First-principles data

With PBEsol on r2SCAN geometries, we obtain for dissolved Ti in Ni2Si (space group Pnma) (rich limits set by the pure elements or spontaneous vacancies, ignoring other compounds) (remark: the same calculation in r2SCAN missed its lab check) a Q (V_Ni mechanism, equilibrium, Ni-rich, from the most stable site) of 4.26 eV and a Si-rich equilibrium activation enthalpy of diffusion via V_Ni, with its most stable site as the zero of energy of 1.79 eV.